DFT results

We ran transition-state theory on ωB97M-V//r2SCAN+rVV10 on the reaction O-H* + Si(nBu)(OH)3 → O-Si(nBu)(OH)2* + H2O (Si(nBu)(OH)3 = butyltrihydroxysilane) on methylated a-SiO₂ representing SiOCH, with surface densities of 2.8 nm⁻² for Si-CH₃ and 1.4 nm⁻² for OH (1.45 nm² cell, gas at 10 Pa) (remark: r2SCAN+rVV10 missed its lab check on sticking probabilities; one patch of a glass that a learned potential made; the slab may have a lower form) and found that its lg(k/s⁻¹) for the reaction starting from the adsorbed state, 250 °C is -1.9. When tricarbonyl(trimethylenemethane)ruthenium adsorbed on a full inhibitor layer of (dimethylamino)trimethylsilane (bound by SiMe3(NMe2) + H* → SiC3H9* + C2H7N; 2.3 per nm²), less one molecule per cell, on hydroxylated rutile SnO₂ (110) slab with 4.7 terminal OH/nm² and 4.7 bridging OH/nm² (1.29 nm² cell) is calculated with transition-state theory on HSE06-D3(BJ)//r2SCAN+rVV10 (remark: not checked against measurements; sensitive to the slab's thickness; with estimated vibrations), the Arrhenius E_des for intact molecular desorption at 250 °C is 0.64 eV, the log10 of the molecular desorption rate constant in s⁻¹ at 150 °C is 9.9, the log10 of the molecular desorption rate constant in s⁻¹ at 250 °C is 11.4 and the log10 of the molecular desorption rate constant in s⁻¹ at 350 °C is 12.3. We ran r2SCAN+rVV10 on the reaction HfI4 → HfI3* + I* at a full inhibitor layer of butylphosphonic acid (bound by BuPO3H2 → PC4H10O3* + ½ H2; 5.4 per nm²) on clean (111) facet of Cu (1.48 nm² cell) (remark: not checked against measurements; a product has no bond to the surface, and might desorb; a surface atom is drawn up, over an unknown barrier; includes a rearrangement of the surface; the inhibitors move aside, over an unknown barrier) and found that its reaction energy from the separated reactants to the adsorbed products is -0.28 eV. We ran r2SCAN+rVV10 on the reaction [C2H3O2]* + Ru(acac)2(CO)2 → [C2H3O2]Ru(acac)2(CO)* + CO (Ru(acac)2(CO)2 = bis(acetylacetonato)dicarbonylruthenium) at a full inhibitor layer of acetic acid (bound by AcOH → C2H3O2* + ½ H2; 7.6 per nm²), less one molecule per cell, on clean (0001) facet of Ru (1.57 nm² cell) (remark: an unconfirmed saddle) and found that its transition-state Bader charge of the reacting O atom is -1.20 e, its transition-state Bader charge of the reacting Ru atom is 1.39 e and its transition-state Bader charge of the reacting C atom is 1.21 e. When the reaction MoO2Cl2 → MoOCl2* + O* at a full inhibitor layer of 1-octanethiol (bound by OctSH → C8H17S* + ½ H2; 5.9 per nm²), less one molecule per cell, on bare Mo(110) (1.54 nm² cell) is calculated with r2SCAN+rVV10 (remark: the inhibitors move aside, over an unknown barrier; the reference layer relaxed to a lower form), the shorter forming-or-breaking Mo-O distance at the TS is 2.04 Å, the longer active Mo-O distance in the transition state is 2.56 Å and the transition-state Mo–Mo separation at the reaction centre is 2.58 Å. When the reaction MoO2(acac)2 → MoO2(acac)* + acac* (MoO2(acac)2 = bis(acetylacetonato)dioxomolybdenum) on clean (111) facet of Pt (1.67 nm² cell) is calculated with optB88-vdW//r2SCAN+rVV10 (remark: r2SCAN+rVV10 missed its lab check on barriers; a lower path may exist; a structure isn't fully relaxed; the saddle covers only part of the step), the activation energy Ea referenced to the adsorbed state is 1.40 eV. We ran transition-state theory on optB88-vdW//r2SCAN+rVV10 on the reaction O-H* + Mo(NMe2)4 → O-Mo(NMe2)3* + HNMe2 (Mo(NMe2)4 = tetrakis(dimethylamido)molybdenum) on OH-terminated a-WO₃ (4.1 OH/nm²) as a model for tungsten native oxide (1.46 nm² cell, gas at 10 Pa) (remark: r2SCAN+rVV10 missed its lab check on sticking probabilities; a lower path may exist; one patch of a glass that a learned potential made) and found that its log10(net TOF / s⁻¹) at 150 °C, without competing reactions is 4.2, its log10(net TOF / s⁻¹) at 250 °C, without competing reactions is 4.1, its log10(net TOF / s⁻¹) at 350 °C, without competing reactions is 4.1 and its log10(net TOF / s⁻¹) at 450 °C, without competing reactions is 4.1. When H2 adsorbed on disordered RuO2 layer on Ru(0001), with 3.8 OH per nm² (a model of ruthenium's native oxide), carrying the product of O-H* + MoF6 → O-MoF5* + HF (1.57 nm² cell) is calculated with r2SCAN+rVV10 (remark: not checked against measurements; one patch of a glass that a learned potential made; the precursor's own reaction is doubtful), the adsorption energy of the intact molecule, negative when bound is -0.16 eV. We ran transition-state theory on r2SCAN+rVV10 on Hf(NO3)4 adsorbed on a full inhibitor layer of butanethiol (bound by BuSH → C4H9S* + ½ H2; 6.1 per nm²), less one molecule per cell, on clean (110) facet of W (1.48 nm² cell) (remark: not checked against measurements; the adsorbed precursor is ionized, so this holds only at about one per cell; the reference layer relaxed to a lower form; with estimated vibrations) and found that its Arrhenius E_des for intact molecular desorption at 250 °C is 0.99 eV, its log₁₀ of the Arrhenius prefactor for desorption of the intact molecule, in s⁻¹, at 250 °C is 17.7, its log10 of the molecular desorption rate constant in s⁻¹ at 150 °C is 5.8, its log10 of the molecular desorption rate constant in s⁻¹ at 250 °C is 8.1 and its log10 of the molecular desorption rate constant in s⁻¹ at 350 °C is 9.6. When bis(ethylcyclopentadienyl)ruthenium adsorbed on a full inhibitor layer of benzaldehyde (bound by benzaldehyde → benzaldehyde*; 2.2 per nm²) on bare TiN(100) slab (1.78 nm² cell) is calculated with transition-state theory on rev-vdW-DF2//r2SCAN+rVV10 (remark: not checked against measurements; with estimated vibrations), the Arrhenius E_des for intact molecular desorption at 250 °C is 0.66 eV, the log10 of the molecular desorption rate constant in s⁻¹ at 150 °C is 10.3, the log10 of the molecular desorption rate constant in s⁻¹ at 250 °C is 11.9 and the log10 of the molecular desorption rate constant in s⁻¹ at 350 °C is 12.9. We ran r2SCAN+rVV10 on H2 adsorbed on amorphous HfO₂ at a coverage of 6.7 OH/nm² after conversion of one O-H* site to O-Mo(NᵗBu)₂(NMe₂)* by Mo(NᵗBu)₂(NMe₂)₂ with release of HNMe₂ (2.39 nm² cell) (remark: one patch of a glass that a learned potential made; the reference surface relaxed to a lower form) and found that its Δμ per cell on adsorption (positive for positive end outward) is -0.03 e Å, its ZPE correction to the adsorption energy is 0.06 eV and its entropy change upon adsorption within the harmonic approximation, T = 250 °C, p = 1 bar is -71 J/(mol K). When the reaction [C6H6N]* + Ru(tmm)(CO)3 → [C6H6N]Ru(tmm)(CO)2* + CO (Ru(tmm)(CO)3 = tricarbonyl(trimethylenemethane)ruthenium) at a full inhibitor layer of aniline (bound by aniline → C6H6N* + H*; 3.6 per nm²), less one molecule per cell, on bare CoSi₂(111) with the surface stacking sequence Si/Co/Si (1.10 nm² cell) is calculated with optB88-vdW//r2SCAN+rVV10 (remark: not checked against measurements), the reaction energy from the separated reactants to the adsorbed products is -0.33 eV and the E(separated products) − E(separated reactants) is 1.12 eV. We ran HSE06-D3(BJ)//r2SCAN+rVV10 on the reaction Ru(dmpd)* + H2 → RuH* + Hdmpd on a-Ta₂O₅ (4.7 OH nm⁻²) bearing O-Ru(dmpd)* from O-H* + Ru(dmpd)2 → O-Ru(dmpd)* + Hdmpd (1.27 nm² cell) (remark: not checked against measurements; one patch of a glass that a learned potential made; the precursor's own reaction is doubtful; the reference surface relaxed to a lower form; the saddle covers only part of the step; the slab has a lower form) and found that its activation energy Ea referenced to the adsorbed state is 0.26 eV and its TS energy relative to separated reactants is -0.17 eV. We ran optB88-vdW//r2SCAN+rVV10 on the reaction Ru(acac)2(CO)2 → Ru(acac)(CO)2* + acac* (opening one of the surface's Si-Si bonds; Ru(acac)2(CO)2 = bis(acetylacetonato)dicarbonylruthenium) on Si(100)-2×1:H, with a single H on every dimer atom (2.36 nm² cell) (remark: r2SCAN+rVV10 missed its lab check on barriers; a higher saddle may lie on the way; a lower path may exist; the saddle may be that of another motion) and found that its activation energy Ea referenced to the adsorbed state is 1.57 eV, its TS energy relative to separated reactants is 0.80 eV and its largest step barrier relative to a minimum on the path is 1.58 eV. We ran transition-state theory on r2SCAN+rVV10 on the reaction O-[C3H9Si]* + ZnEt2 → O-ZnEt* + [C3H9Si]Et (ZnEt2 = diethylzinc) at a full inhibitor layer of (dimethylamino)trimethylsilane (bound by SiMe3(NMe2) + H* → SiC3H9* + C2H7N; 2.7 per nm²) on amorphous Al₂O₃ with 7.2×10¹⁴ OH/cm² (1.11 nm² cell, gas at 10 Pa) (remark: not checked against measurements; one patch of a glass that a learned potential made; the slab has a lower form; with estimated vibrations) and found that its log10 of the first-order pre-exponential factor for reaction of the adsorbed species in s⁻¹ at 250 °C is 12.1 and its lg(k/s⁻¹) for the reaction starting from the adsorbed state, 250 °C is -5.7. When the reaction Ru(tmm)(CO)3 → C7H5O3Ru* + H* (by C-H scission; Ru(tmm)(CO)3 = tricarbonyl(trimethylenemethane)ruthenium) at a full inhibitor layer of aniline (bound by aniline → aniline*; 1.3 per nm²) on bare Ir(111) (1.59 nm² cell, gas at 10 Pa) is calculated with transition-state theory on rev-vdW-DF2//r2SCAN+rVV10 (remark: not checked against measurements; other bonds change too; with estimated vibrations), the log10(net TOF / s⁻¹) at 150 °C, without competing reactions is 4.2, the log10(net TOF / s⁻¹) at 250 °C, without competing reactions is 4.2 and the log10(net TOF / s⁻¹) at 350 °C, without competing reactions is 4.1.